* ZrGeO4 (space group Cmmm), (010) surface, 6.8 Å film: PBE surface energy 0.74 J/m2
* NaAgSc2Te3Se (space group P4/mmm): r2SCAN density of states within about 0.4 eV of the Fermi level 0.260 states/eV per atom
* WMoSi<sub>4</sub>, thin (010)-oriented layer, ~8 Å thick ({001} of the parent tetragonal lattice), outermost Si replaced by Al: revPBE+SOC (remark: doubtful) density of states within about 0.2 eV of the Fermi level 0.753 states/eV per atom
* TiSiO4 (space group Cmmm), (100) surface, 12.6 Å film: PBE surface energy 0.54 J/m2
* rock-salt PbSe (space group Fm-3m, #225), neutral selenium-site vacancy (V<sub>Se</sub>), selenium-rich, 32 atoms/cell: WC (remark: doubtful: it includes the strain energy of another functional's geometry) defect formation energy 2.33 eV
* monoclinic WMo<sub>2</sub>Ge<sub>4</sub>Si<sub>2</sub> (space group C2/m, #12), (001)-oriented surface, 12.5 Å thick film: PBEsol mean distance to the nearest neighbour 2.592 Å, distance between the film's outermost nuclei 10.59 Å, shortest distance between two atoms 2.498 Å
* α-cristobalite SiO<sub>2</sub>, neutral oxygen-site vacancy (V<sub>O</sub>), cell size N<sub>atoms</sub> = 24: PBEsol computed widest gap near the Fermi level 5.570 eV, computed gap between filled and empty levels 5.570 eV; vs experiment: undoped SiO2 (amorphous, fused silica): band gap 9.0 eV (298 K)
* graphite (C) (space group P6<sub>3</sub>/mmc, #194), substitutional boron dopant (B<sub>C</sub>) (site 1 of 2), biaxial ε<sub>∥</sub> = +3% on (0001), doping level 1/48: LDA (remark: doubtful) net spin moment of the cell 0.064 μB, largest spin moment on one atom 0.002 μB
* monoclinic SnGeSi<sub>2</sub>O<sub>8</sub> (space group C2, #5): PBEsol hole mass (harmonic mean over directions) 3.249 m_e, energy of mixing from GeSiO4 and SnSiO4 in the C2221 structure 0.570 meV/atom
* monoclinic La<sub>3</sub>Y<sub>3</sub>Nb<sub>2</sub>O<sub>14</sub> (space group Pm, #6): SevenNet-0 (machine-learned potential) energy of formation -3.33 eV/atom
* Ag2CuSb (space group Pmn21), (010) surface, 10.3 Å film: PBEsol work function 4.54 eV
* monoclinic Mo<sub>4</sub>SSe<sub>3</sub>Te<sub>4</sub> (space group Pm, #6): rev-vdW-DF2 computed widest gap near the Fermi level 0.337 eV, computed gap between filled and empty levels 0.337 eV
* orthorhombic Sn<sub>2</sub>Si<sub>3</sub>CGe<sub>4</sub> (space group Imm2, #44), (010)-oriented surface, 7.9 Å thick film: PBE mean distance to the nearest neighbour 2.343 Å, distance between the film's outermost nuclei 7.458 Å, shortest distance between two atoms 1.960 Å
* BaFe2PAs (space group I4mm): r2SCAN density of states within about 0.2 eV of the Fermi level 0.533 states/eV per atom
* CaCH2O3Cl (space group C2/m), neutral Ca vacancy, 32-atom cell, from the pure elements: PBEsol defect formation energy 8.35 eV
* β-Si3N4 (space group P63/m), Ga substituting for Si, 1 in 12: PBE+D3 (remark: doubtful: the moment doesn't fit the electron count, so bands are partly filled on this k-mesh) net spin moment of the cell 0.726 μB, largest spin moment on one atom 0.183 μB
* alpha-Ga<sub>4</sub>GeO<sub>8</sub>: mBJ computed widest gap near the Fermi level 4.510 eV, computed gap between filled and empty levels 4.510 eV
* GdCo5 (space group P6/mmm): r2SCAN net moment 2.48 μB/atom; vs experiment: saturation moment per atom 0.267 μB (CaCu5 type)
* monoclinic Ta<sub>5</sub>NbN<sub>3</sub> (space group Cm, #8), neutral niobium antisite on the tantalum site (Nb<sub>Ta</sub>) (site 3 of 3), 27-atom cell, chemical potentials of the pure elements: r2SCAN defect formation energy -0.05 eV
* triclinic SiGe (space group P1, #1), magnesium-for-silicon substitution (Mg<sub>Si</sub>) (site 3 of 4), on 1 of 16 sublattice sites: AM05 substitution energy 1.62 eV
* L12 HfRh<sub>3</sub>, neutral rhodium-site vacancy (V<sub>Rh</sub>), hafnium-rich, 32 atoms/cell: r2SCAN defect formation energy 1.58 eV
* cubic MoCoSi (space group F-43m, #216), ruthenium-for-cobalt substitution (Ru<sub>Co</sub>), dopant: Ru, 12.5%: PBEsol lattice constant a 5.526 Å, mean distance from the doped site to its 8 nearest neighbours 2.465 Å, change in volume per atom 1.944 %
* orthorhombic Zn<sub>3</sub>Sn (space group Pmmn, #59): PBE lattice constant a 4.263 Å, lattice constant b 5.455 Å, lattice constant c 6.516 Å
* NbWTe4 (space group P-6m2), neutral niobium antisite on the tungsten site, supercell of 24 atoms: rev-vdW-DF2 (remark: doubtful) density of states within about 0.4 eV of the Fermi level 0.612 states/eV per atom